Formula	Case	Method	Remark	Result
Al-doped m-Hf0.5Zr0.5O2 (P21/c), 6.25 cat% Al, with 1.56% compensating O vacancies	polar-phase (001) in-plane lattice, ε_∥ = -1%, this phase in its lowest-energy epitaxial orientation, single quasirandom Hf15Zr15Al2O63 supercell	GGA-PBEsol	not checked against measurements	mean static permittivity (at fixed strain) 18.7; static permittivity normal to the film (at fixed strain, with its long axis along the film's normal and its twofold axis in the film's plane) 16.1; mean optical permittivity 5.04; lowest principal static permittivity (at fixed strain) 15.7; middle principal static permittivity (at fixed strain) 19.8; highest principal static permittivity (at fixed strain) 20.6
Ca-doped, O-deficient tetragonal Hf0.5Zr0.5O2 (P42/nmc) with Ca on 3.12% of cation sites and compensating vacancies on 1.56% of O sites	polar-phase (111) in-plane lattice, ε_∥ = -2%, this phase in its lowest-energy epitaxial orientation, single quasirandom Zr16Hf15CaO63 supercell	r²SCAN+rVV10	this method missed its lab check; the tetragonal cell is distorted, and is tetragonal only on average	mean static permittivity (at fixed strain) 27.6; static permittivity normal to the film (at fixed strain, with its fourfold axis at about 55° to the film's normal) 28.9; lowest principal static permittivity (at fixed strain) 21.3; middle principal static permittivity (at fixed strain) 30.3; highest principal static permittivity (at fixed strain) 31.2
anatase cell of 8 TiO2 units with barium replacing 1 of the titanium atoms and 2 H in the interstices	lowest in energy of the arrangements tried, relaxed to σ_ij = 0, P1 space group, ideal anatase frame with a ≤ b, one domain, fixed-strain response at 0 K	LDA	the same calculation in r2SCAN+rVV10 missed its lab check	mean static permittivity 33.0; static permittivity along a 38.3; static permittivity along b 35.8; static permittivity along c 24.9
defective monoclinic Hf0.25Zr0.75O2 (P21/c) containing non-charge-compensated O vacancies, 6.25% of O sites	relaxed lattice parameters and positions (zero stress), one Zr24Hf8O60 SQS, no configurational averaging	r²SCAN	not checked against measurements	mean static permittivity (at fixed strain) 20.2; mean optical permittivity 5.92; lowest principal static permittivity (at fixed strain) 16.4; middle principal static permittivity (at fixed strain) 21.1; highest principal static permittivity (at fixed strain) 23.1
anatase TiO2 with 1 Y for Ti and 1 interstitial H in 16 formula units	lowest arrangement found, stress-free, space group Pm, the ideal anatase cell's axes a ≤ b, single domain at 0 K and fixed strain	GGA-PBEsol	the same calculation in r2SCAN+rVV10 missed its lab check	mean static permittivity 48.5; static permittivity along a 60.6; static permittivity along b 56.3; static permittivity along c 28.8
tetragonal (P42/nmc) ZrO2 with Ca on 3.12% of the cation sites and Mo on 3.12% of the cation sites	stress-free, one quasi-random Zr30CaMoO64 cell	r²SCAN	the same calculation in r2SCAN+rVV10 missed its lab check	mean static permittivity (at fixed strain) 45.5; lowest principal static permittivity (at fixed strain) 20.3; middle principal static permittivity (at fixed strain) 54.6; highest principal static permittivity (at fixed strain) 61.6
Gd,Ti-codoped polar orthorhombic (Pca2_1) HfO2 with Gd on 6.25% and Ti on 3.12% of the cation sites and compensating vacancies on 1.56% of the O sites	relaxed lattice parameters and positions (zero stress), one Hf29Gd2TiO63 SQS, no configurational averaging	LDA	-	mean static permittivity (at fixed strain) 22.5; static permittivity along the long axis a (at fixed strain) 19.5; static permittivity along b (at fixed strain) 24.0; static permittivity along the polar axis c (at fixed strain) 24.1
Gd-doped, O-deficient tetragonal ZrO2 (P42/nmc) with Gd on 6.25% of cation sites and compensating vacancies on 1.56% of O sites	polar-phase (001) in-plane lattice, ε_∥ = +2%, this phase in its lowest-energy epitaxial orientation, single quasirandom Zr30Gd2O63 supercell	r²SCAN+rVV10	this method missed its lab check; the tetragonal cell is distorted, and is tetragonal only on average; functionals disagree widely	mean static permittivity (at fixed strain) 37.4; static permittivity normal to the film (at fixed strain, with its fourfold axis in the film's plane) 34.1; lowest principal static permittivity (at fixed strain) 18.6; middle principal static permittivity (at fixed strain) 32.1; highest principal static permittivity (at fixed strain) 61.5
perovskite SrTiO3:Ba (1 Ba_Sr per 4 f.u.)	(001) film at +1% biaxial strain, space group Pmm2, pseudocubic axes a ≤ b, single domain at 0 K and fixed strain	GGA-PBEsol	the same calculation in r2SCAN+rVV10 missed its lab check; for one orientation of the dopants; the cell is polar, so this may be a frozen ferroelectric's response; its symmetry isn't settled; omits the quantum motion that keeps real SrTiO3 non-polar	mean static permittivity 130; static permittivity normal to the film 235; static permittivity along a 77.6; static permittivity along b 77.6; static permittivity along c 235
Al-doped, O-deficient tetragonal HfO2 (P42/nmc) with Al on 6.25% of cation sites and compensating vacancies on 1.56% of O sites	polar-phase (001) in-plane lattice, ε_∥ = -1%, this phase in its lowest-energy epitaxial orientation, single quasirandom Hf30Al2O63 supercell	r²SCAN	the same calculation in r2SCAN+rVV10 missed its lab check; the tetragonal cell is distorted, and is tetragonal only on average	mean static permittivity (at fixed strain) 27.7; static permittivity normal to the film (at fixed strain, with its fourfold axis in the film's plane) 32.8; lowest principal static permittivity (at fixed strain) 20.0; middle principal static permittivity (at fixed strain) 29.7; highest principal static permittivity (at fixed strain) 33.4
polar Pca2₁ Hf0.5Zr0.5O2 containing Ca on 6.25% of cation sites together with compensating O-site vacancies on 3.12% of O sites	film orientation (001), -2% biaxial strain, Hf15Zr15Ca2O62 simulation cell, one quasi-random structure	r²SCAN	not checked against measurements	mean static permittivity (at fixed strain) 22.2; static permittivity normal to the film (at fixed strain) 25.5; mean optical permittivity 4.75; static permittivity along the long axis a (at fixed strain) 19.2; static permittivity along b (at fixed strain) 21.8; static permittivity along the polar axis c (at fixed strain) 25.5
Y-doped, O-deficient tetragonal Hf0.5Zr0.5O2 (P42/nmc) with Y on 6.25% of cation sites and compensating vacancies on 1.56% of O sites	polar-phase (111) in-plane lattice, ε_∥ = -1%, this phase in its lowest-energy epitaxial orientation, single quasirandom Hf15Zr15Y2O63 supercell	GGA-PBEsol	the same calculation in r2SCAN+rVV10 missed its lab check; the tetragonal cell is distorted, and is tetragonal only on average	mean static permittivity (at fixed strain) 33.2; static permittivity normal to the film (at fixed strain, with its fourfold axis at about 55° to the film's normal) 32.4; lowest principal static permittivity (at fixed strain) 22.2; middle principal static permittivity (at fixed strain) 36.0; highest principal static permittivity (at fixed strain) 41.5
anatase TiO2 with 1 Ba for Ti and 1 O vacancy in 12 formula units	lowest arrangement found, stress-free, space group P1, the ideal anatase cell's axes a ≤ b, single domain at 0 K and fixed strain	GGA-PBEsol	the same calculation in r2SCAN+rVV10 missed its lab check; the anatase cell is partly reconstructed	mean static permittivity 39.6; static permittivity along a 43.4; static permittivity along b 46.2; static permittivity along c 29.2
Ba-doped, O-deficient tetragonal Hf0.25Zr0.75O2 (P42/nmc) with Ba on 6.25% of cation sites and compensating vacancies on 3.12% of O sites	relaxed lattice parameters and positions (zero stress), one Zr23Hf7Ba2O62 SQS, no configurational averaging	GGA-PBEsol	the same calculation in r2SCAN+rVV10 missed its lab check; the tetragonal cell is distorted, and is tetragonal only on average; linear only in small fields	mean static permittivity (at fixed strain) 38.4; lowest principal static permittivity (at fixed strain) 30.8; middle principal static permittivity (at fixed strain) 37.4; highest principal static permittivity (at fixed strain) 47.1
Sm-doped, O-deficient tetragonal Hf0.5Zr0.5O2 (P42/nmc) with Sm on 6.25% of cation sites and compensating vacancies on 1.56% of O sites	relaxed lattice parameters and positions (zero stress), one Hf15Zr15Sm2O63 SQS, no configurational averaging	LDA	the same calculation in r2SCAN+rVV10 missed its lab check	mean static permittivity (at fixed strain) 43.1; lowest principal static permittivity (at fixed strain) 26.2; middle principal static permittivity (at fixed strain) 48.2; highest principal static permittivity (at fixed strain) 54.9
HfO2, tetragonal, S.G. P42/nmc	epitaxially strained to the (001) plane of the polar phase at -1% biaxial strain, in its own lowest-energy orientation	r²SCAN+rVV10	this method missed its lab check	mean static permittivity (at fixed strain) 60.6; static permittivity normal to the film (at fixed strain, with its fourfold axis in the film's plane) 89.8; lowest principal static permittivity (at fixed strain) 16.7; middle principal static permittivity (at fixed strain) 75.2; highest principal static permittivity (at fixed strain) 89.8
Ti-substituted Pca2₁ HfO2, 12.5% of cation sites	film orientation (111), -2% biaxial strain, Hf28Ti4O64 simulation cell, one quasi-random structure	r²SCAN	not checked against measurements	mean static permittivity (at fixed strain) 23.9; static permittivity normal to the film (at fixed strain) 25.9; mean optical permittivity 5.00; static permittivity along the long axis a (at fixed strain) 21.2; static permittivity along b (at fixed strain) 25.7; static permittivity along the polar axis c (at fixed strain) 24.8
tetragonal (P42/nmc) Hf0.5Zr0.5O2 with Ge on 25% of the cation sites	stress-free, one quasi-random Hf12Zr12Ge8O64 cell	GGA-PBEsol	the same calculation in r2SCAN+rVV10 missed its lab check; the tetragonal cell is distorted, and is tetragonal only on average; the cell is held, and may deform if free	mean static permittivity (at fixed strain) 30.8; lowest principal static permittivity (at fixed strain) 18.6; middle principal static permittivity (at fixed strain) 32.1; highest principal static permittivity (at fixed strain) 41.9
gallium and niobium co-doped tetragonal-phase ZrO2 (P42/nmc), at 12.5% and 12.5% of cation sites, respectively	relaxed lattice parameters and positions (zero stress), one Zr24Ga4Nb4O64 SQS, no configurational averaging	LDA	the same calculation in r2SCAN+rVV10 missed its lab check; the tetragonal cell is distorted, and is tetragonal only on average; the cell is held, and may deform if free; linear only in small fields	mean static permittivity (at fixed strain) 38.6; lowest principal static permittivity (at fixed strain) 19.2; middle principal static permittivity (at fixed strain) 45.7; highest principal static permittivity (at fixed strain) 50.9
tetragonal (P42/nmc) ZrO2 with Si on 12.5% of the cation sites	stress-free, one quasi-random Zr28Si4O64 cell	r²SCAN	the same calculation in r2SCAN+rVV10 missed its lab check; the tetragonal cell is distorted, and is tetragonal only on average	mean static permittivity (at fixed strain) 28.5; lowest principal static permittivity (at fixed strain) 18.9; middle principal static permittivity (at fixed strain) 32.4; highest principal static permittivity (at fixed strain) 34.3
polar Pca2₁ HfO2 containing Ni on 3.12% of cation sites together with compensating O-site vacancies on 1.56% of O sites	relaxed lattice parameters and positions (zero stress), one Hf31NiO63 SQS, no configurational averaging	GGA-PBEsol	-	mean static permittivity (at fixed strain) 21.9; static permittivity along the long axis a (at fixed strain) 19.7; static permittivity along b (at fixed strain) 23.8; static permittivity along the polar axis c (at fixed strain) 22.2
t-phase HfO2 (space group P42/nmc) with 6.25 cation% Ti	polar-phase (111) in-plane lattice, ε_∥ = -1%, this phase in its lowest-energy epitaxial orientation, single quasirandom Hf30Ti2O64 supercell	GGA-PBEsol	the same calculation in r2SCAN+rVV10 missed its lab check; the tetragonal cell is distorted, and is tetragonal only on average; linear only in small fields	mean static permittivity (at fixed strain) 34.7; static permittivity normal to the film (at fixed strain, with its fourfold axis at about 55° to the film's normal) 31.9; lowest principal static permittivity (at fixed strain) 19.4; middle principal static permittivity (at fixed strain) 37.1; highest principal static permittivity (at fixed strain) 47.6
rutile-structured TiO2	(110) film strained to take up 25% of its lattice mismatch with IrO2, single-domain P42/mnm phase, ideal rutile frame with a ≤ b, at 0 K and constant strain	LDA	the same calculation in r2SCAN+rVV10 missed its lab check; functionals disagree on whether it's polar; undoped rutile TiO2 comes out much too soft	mean static permittivity 670; static permittivity normal to the film 285; static permittivity along a 291; static permittivity along b 291; static permittivity along c 1430
polar orthorhombic (Pca21) HfO2 with Fe on 6.25% of the cation sites and compensating vacancies on 1.56% of the O sites	stress-free, one quasi-random Hf30Fe2O63 cell	r²SCAN	-	mean static permittivity (at fixed strain) 22.7; static permittivity along the long axis a (at fixed strain) 19.4; static permittivity along b (at fixed strain) 24.0; static permittivity along the polar axis c (at fixed strain) 24.6
tetragonal ZrO2 (P42/nmc) with Ce on 12.5% of cation sites in a layer-by-layer filling of adjacent cation planes normal to the polar phase's b axis	variable-cell relaxation to zero stress, Zr28Ce4O64 supercell	GGA-PBEsol	the same calculation in r2SCAN+rVV10 missed its lab check	mean static permittivity (at fixed strain) 49.0; lowest principal static permittivity (at fixed strain) 22.5; middle principal static permittivity (at fixed strain) 58.4; highest principal static permittivity (at fixed strain) 66.3
(Sc, Sb) co-doped anatase TiO2 (4 Sc_Ti + 4 Sb_Ti in 8 f.u.)	lowest-energy configuration found, relaxed to zero stress, space group I-4m2, parent anatase axes with a ≤ b, single domain at 0 K and constant strain	GGA-PBEsol	the same calculation in r2SCAN+rVV10 missed its lab check	mean static permittivity 10.4; static permittivity along a 11.2; static permittivity along b 11.2; static permittivity along c 8.71
polar Pca2₁ Hf0.5Zr0.5O2 containing La on 6.25% of cation sites together with compensating O-site vacancies on 1.56% of O sites	film orientation (001), +3% biaxial strain, Hf15Zr15La2O63 simulation cell, one quasi-random structure	r²SCAN+rVV10	not checked against measurements	mean static permittivity (at fixed strain) 28.4; static permittivity normal to the film (at fixed strain) 30.1; mean optical permittivity 4.82; static permittivity along the long axis a (at fixed strain) 22.2; static permittivity along b (at fixed strain) 32.9; static permittivity along the polar axis c (at fixed strain) 30.1
SrHfO3 perovskite containing 1 hafnium vacancy and 2 oxygen vacancies per 8 formula units	lowest-energy configuration found, zero stress, space group P1, pseudocubic axes a ≤ b ≤ c, single-domain response at 0 K and constant strain	GGA-PBEsol	the same calculation in r2SCAN+rVV10 missed its lab check	mean static permittivity 24.2; static permittivity along a 22.8; static permittivity along b 27.0; static permittivity along c 22.8
Dy-doped m-HfO2 (P21/c), 18.8 cat% Dy, with 4.69% compensating O vacancies	relaxed lattice parameters and positions (zero stress), one Hf26Dy6O61 SQS, no configurational averaging	HSE	-	mean static permittivity (at fixed strain) 16.6; lowest principal static permittivity (at fixed strain) 14.9; middle principal static permittivity (at fixed strain) 17.0; highest principal static permittivity (at fixed strain) 17.9
Ca-doped m-HfO2 (P21/c), 6.25 cat% Ca, with 3.12% compensating O vacancies	polar-phase (001) in-plane lattice, ε_∥ = 0%, this phase in its lowest-energy epitaxial orientation, single quasirandom Hf30Ca2O62 supercell	r²SCAN+rVV10	not checked against measurements	mean static permittivity (at fixed strain) 16.8; static permittivity normal to the film (at fixed strain, with its long axis along the film's normal and its twofold axis in the film's plane) 14.7; mean optical permittivity 4.48; lowest principal static permittivity (at fixed strain) 14.3; middle principal static permittivity (at fixed strain) 17.8; highest principal static permittivity (at fixed strain) 18.3
ZrO2:Sr,W (3.12 and 3.12 cat%, respectively) in the monoclinic P21/c phase	relaxed lattice parameters and positions (zero stress), one Zr30SrWO64 SQS, no configurational averaging	r²SCAN	-	mean static permittivity (at fixed strain) 21.1; lowest principal static permittivity (at fixed strain) 17.1; middle principal static permittivity (at fixed strain) 22.2; highest principal static permittivity (at fixed strain) 24.0
tetragonal (P42/nmc) Hf0.25Zr0.75O2 with Ce on 6.25% of the cation sites	stress-free, one quasi-random Zr23Hf7Ce2O64 cell	r²SCAN	the same calculation in r2SCAN+rVV10 missed its lab check	mean static permittivity (at fixed strain) 65.1; lowest principal static permittivity (at fixed strain) 19.3; middle principal static permittivity (at fixed strain) 86.0; highest principal static permittivity (at fixed strain) 89.9